MACE-MPA-0 (machine-learned potential) gives MgGaAs [C2] (remark: doubtful) a bulk modulus of 53 GPa.